{"compound": "the aqueous cleavage of the Si-N bond of Si(OSiH3)3-NHSiH3 (a cluster model of silicon oxynitride) by HO2⁻ (keeping its O-O bond)", "system": "3 further explicit waters, etchant at 1 mol/L, associative path", "method": "ωB97M-V/C-PCM//B3LYP-D4", "remark": "this method missed its lab check; the change with temperature is unreliable; ωB97M-V's Si-N barriers are far below those from measured etch rates", "log10 k (Eyring, per bond, k in s⁻¹, 80 °C, 1 M etchant)": 6.6}
{"compound": "NH2O⁻-mediated Si–Ge bond scission in the SiGe model cluster SiH2(OH)-GeH3 in water", "system": "with 3 extra explicit water molecules and 1 M etchant, via an associative route", "method": "r2SCAN-D4/SMD//B3LYP-D4", "remark": "this method missed its lab check; the change with temperature is unreliable; ωB97M-V's barriers for Ge and SiGe are far above those from measured etch rates", "log10 k (Eyring, per bond, k in s⁻¹, 80 °C, 1 M etchant)": 8.1}
{"compound": "GeH(GeH3)2-GeH3 + CH3COOOH reaction (aqueous Ge-Ge oxidation, cluster model of Ge)", "system": "etchant conc. 1 M, single-step oxidation, 3 added explicit H₂O", "method": "ωB97M-V/C-PCM//B3LYP-D4", "remark": "this method missed its lab check; B3LYP-D4 and ωB97M-V disagree, so the saddle may be misplaced; probably too high, as this functional overestimates saddles with a long O-O bond; ωB97M-V's barriers for Ge and SiGe are far above those from measured etch rates", "log10 k (Eyring, per bond, k in s⁻¹, 25 °C, 1 M etchant)": -15.7}
{"compound": "aqueous In-O scission with H3PO4 as the etching species (InF2(H2O)-OIn(OH)2(H2O) cluster for In2O3)", "system": "3 added explicit waters, c(etchant) = 1 mol/L, via initial addition of the new group to the metal", "method": "r2SCAN-D4/SMD//B3LYP-D4", "remark": "this method missed its lab check; the change with temperature is unreliable; the metal has fewer neighbors than in many solids, so may react far more easily than its film; the metal may hold too few waters; ωB97M-V's barriers on metals are below measured ones; forms with a further bridge, which can be much lower, were left out", "log10 k (Eyring, per bond, k in s⁻¹, 80 °C, 1 M etchant)": 9.1, "log10 k (Eyring, per bond, k in s⁻¹, 160 °C, 1 M etchant)": 9.6}
{"compound": "aqueous cleavage of the Si-Si bond of SiH(OSiH3)2-SiH3 (a cluster model of silicon's native oxide) by water (helped by NH3)", "system": "with 3 extra explicit water molecules and 1 M etchant, via an associative route", "method": "r2SCAN-D4/SMD//B3LYP-D4", "remark": "this method missed its lab check; the change with temperature is unreliable", "log10 k (Eyring, per bond, k in s⁻¹, 80 °C, 1 M etchant)": 4.0}
{"compound": "Si–Si scission in Si(SiH3)F2-SiH3 (Si cluster model) by HO2⁻ in water without O–O scission", "system": "with 3 extra explicit water molecules and 1 M etchant, via an associative route", "method": "r2SCAN-D4/SMD//B3LYP-D4", "remark": "this method missed its lab check; the change with temperature is unreliable; another of the molecules may react from a side branch more easily", "log10 k (Eyring, per bond, k in s⁻¹, 80 °C, 1 M etchant)": 4.6}
{"compound": "scission of the Hf–O linkage in Hf(OH)3–OTi(OH)3 (cluster representing doped or mixed HfO2) by H2O2 in water, with no O–O cleavage of the etchant", "system": "3 added explicit waters, c(etchant) = 1 mol/L, via initial addition of the new group to the metal", "method": "LC-ωPBE-D3(BJ)/SMD//B3LYP-D4", "remark": "this method missed its lab check; the change with temperature is unreliable; the metal has fewer neighbors than in many solids, so may react far more easily than its film; the metal may hold too few waters; ωB97M-V's barriers on metals are below measured ones; forms with a further bridge, which can be much lower, were left out", "log10 k (Eyring, per bond, k in s⁻¹, 80 °C, 1 M etchant)": 4.0}
{"compound": "oxidation of the Ge-Ge bond of cluster-model germanium, GeH(GeH3)(OH)-GeH3, by H2O2 with added F⁻ in water", "system": "3 extra explicit H2O, preassociated etchant at 1 mol/L, concerted oxidation", "method": "r2SCAN-D4/SMD//B3LYP-D4", "remark": "this method missed its lab check; the change with temperature is unreliable; ωB97M-V's barriers for Ge and SiGe are far above those from measured etch rates", "common logarithm of the transition-state theory (TST) rate per bond per second with 1 molar pre-associated etchant at 80 °C": -2.6}
{"compound": "Si–Si cleavage step in silicon wet etching by aqueous HF with H3O⁺ (cluster model SiHF2-SiH3)", "system": "with 3 extra water molecules treated explicitly, 1 mol L⁻¹ preassembled etchant, via an associative pathway", "method": "ωB97M-V/C-PCM//B3LYP-D4", "remark": "this method missed its lab check; the change with temperature is unreliable", "common logarithm of the transition-state theory (TST) rate per bond per second with 1 molar pre-associated etchant at 80 °C": -9.0}
{"compound": "aqueous Si-Ge oxidation by CH3CO3H (SiGe cluster model: SiF3-Ge(GeH3)3)", "system": "microsolvated by 3 additional H2O, c(etchant) = 1 mol/L, oxidation in multiple steps", "method": "r2SCAN-D4/SMD//B3LYP-D4", "remark": "this method missed its lab check; the change with temperature is unreliable; ωB97M-V's barriers for Ge and SiGe are far above those from measured etch rates", "log10 k (Eyring, per bond, k in s⁻¹, 80 °C, 1 M etchant)": 4.7}
{"compound": "scission of the Si-N bond of Si(NH2)2F-NHSiH3 (a Si3N4 model cluster) by NH2O⁻ in aqueous solution", "system": "with 3 extra explicit water molecules and 1 M etchant, via an associative route", "method": "ωB97M-V/SMD//B3LYP-D4", "remark": "this method missed its lab check; ωB97M-V's Si-N barriers are far below those from measured etch rates", "log10 k (Eyring, per bond, k in s⁻¹, 25 °C, 1 M etchant)": 2.0, "log_10 of the second-order transition-state theory rate constant per bond in M⁻¹ s⁻¹ (25 °C, dilute limit)": 4.9}
{"compound": "the aqueous cleavage of the Si-O bond of Si(OH)3-OHf(OH)3 (a cluster model of a silicate of Hf) by HF2⁻", "system": "3 further explicit waters, etchant at 1 mol/L, associative path", "method": "PBE0-D3(BJ)/SMD//B3LYP-D4", "remark": "this method missed its lab check; the metal has fewer neighbors than in many solids, so may react far more easily than its film; the metal may hold too few waters; forms with a further bridge, which can be much lower, were left out", "log10 k (Eyring, per bond, k in s⁻¹, 25 °C, 1 M etchant)": 1.1}
{"compound": "aqueous reaction Ga(OH)2(H2O)-OSi(OH)3 + F⁻ (Ga–O cleavage, Ga silicate cluster model)", "system": "3 added explicit waters, c(etchant) = 1 mol/L, via initial addition of the new group to the metal", "method": "PBE0-D3(BJ)/SMD//B3LYP-D4", "remark": "this method missed its lab check; the change with temperature is unreliable; the metal has fewer neighbors than in many solids, so may react far more easily than its film; the metal may hold too few waters; ωB97M-V's barriers on metals are below measured ones; forms with a further bridge, which can be much lower, were left out", "log10 k (Eyring, per bond, k in s⁻¹, 80 °C, 1 M etchant)": 5.1}
{"compound": "the aqueous cleavage of the Sn-N bond of Sn(OH)3-NHSn(OH)3 (a cluster model of the oxidised surface of a nitride of Sn) by water", "system": "3 further explicit waters, in pure water, hydrolysis", "method": "r2SCAN-D4/SMD//B3LYP-D4", "remark": "this method missed its lab check; the change with temperature is unreliable; the metal has fewer neighbors than in many solids, so may react far more easily than its film; the metal may hold too few waters; ωB97M-V's barriers on metals are below measured ones; forms with a further bridge, which can be much lower, were left out", "log10(k_Eyring/s⁻¹) per bond at 80 °C in pure water": 2.1, "log10(k_Eyring/s⁻¹) per bond at 160 °C in pure water": 3.9}
{"compound": "Si–Si bond rupture in aqueous medium with HF as the etching species (silicon represented by the cluster SiH(SiH3)2–SiH3)", "system": "with 4 extra explicit water molecules and 1 M etchant, via an associative route", "method": "r2SCAN-D4/SMD//B3LYP-D4", "remark": "this method missed its lab check; the change with temperature is unreliable", "log10 k (Eyring, per bond, k in s⁻¹, 80 °C, 1 M etchant)": -6.3}
{"compound": "H3PO4-assisted hydrolysis of the Si–N bond in the silicon nitride cluster model Si(NH2)3-N(SiH3)2 in aqueous solution", "system": "with 3 extra explicit water molecules and 1 M etchant, via an associative route", "method": "ωB97M-V/C-PCM//B3LYP-D4", "remark": "this method missed its lab check; the change with temperature is unreliable; probably overstates the barrier, as another protonated group would leave first; another of the molecules may react from a side branch more easily; ωB97M-V's Si-N barriers are far below those from measured etch rates", "log10 k (Eyring, per bond, k in s⁻¹, 80 °C, 1 M etchant)": 1.0, "log10 k (Eyring, per bond, k in s⁻¹, 160 °C, 1 M etchant)": 3.2}